formula & symmetry & case & theory & remark & result & expt. \\
\hline
SrPd2InSi & P4/nmm & Ca substituting for Sr, 25% Ca & GGA-PBEsol & - & D(E) averaged from about 0.4 eV below to about 0.4 eV above E_F 0.523 states/eV per atom & - \\
rhombohedral TiCoSi4(11-20) & R-3m & 5.4 Å film & optB86b-vdW & doubtful: it includes the strain energy of another functional's geometry & specific surface energy 1.98 J/m² & - \\
rhombohedral SrI2 & R-3m & two-dimensional (2D) nanosheet, 1 layer & LDA & - & energy of cleavage 0.10 J/m² & - \\
tetragonal MgCuIn4 & I4/mcm & Cd incorporated on the Mg sublattice (Cd_Mg), 1 in 4 & rev-vdW-DF2 & - & D(E) averaged from about 0.4 eV below to about 0.4 eV above E_F 0.315 states/eV per atom & - \\
trigonal HfTi3C2 & P-3m1 & - & r²SCAN & doubtful: it includes the strain energy of another functional's geometry & formation energy from the elements -0.74 eV/atom & - \\
MgZnO2 & Pmma & - & GGA-PBEsol & - & theoretical energy band gap 2.43 eV & Mg0.5Zn0.5O (alloy): band gap 4.5 eV (film, metastable solid solution) \\
monoclinic In8SeS3 & Cm & - & GGA-PBEsol & - & mean bond length at the Se site for 6-fold coordination 2.885 Å; mean bond length at the S site for 6-fold coordination 2.821 Å & - \\
orthorhombic TiRh2(010) & Cmmm & 11.8 Å film & HSE06 & - & work function φ 4.97 eV & - \\
MoFe3Ir12 & P4/mmm & - & MACE-MPA-0 (machine-learned potential) & not the ground state & bulk modulus B 317 GPa & - \\
La4Pd2Ag5 & P2/m & - & vdW-DF-cx & doubtful: it includes the strain energy of another functional's geometry & formation energy from the elements -0.37 eV/atom & - \\
rhombohedral Cu7Al & R-3m & - & LDA & doubtful: it includes the strain energy of another functional's geometry & formation energy from the elements -0.01 eV/atom & - \\
Ga3N2P & P31m & (10-10) surface, 10.2 Å film & GAM & - & ionization energy 5.61 eV & - \\
monoclinic YSbS3(010) & P2_1/m & 10.1 Å film & HSE06 & - & CBM depth below vacuum 3.28 eV & - \\
orthorhombic AlVO4 & Cmcm & - & HSE03 & - & theoretical minimum vertical band gap 4.543 eV & - \\
SrAu11Cu & P-1 & neutral Au vacancy (next to 10 Au), 26-atom cell & r²SCAN & - & mean outward displacement of first-shell atoms from the defect site -0.117 Å; maximum host-atom displacement Δr_max 0.230 Å & - \\
tetragonal La2Cu3MnGe4 & P-4m2 & neutral La vacancy (V_La), 30-atom cell, from the pure elements & BEEF-vdW & doubtful: it includes the strain energy of another functional's geometry & formation energy 4.12 eV & - \\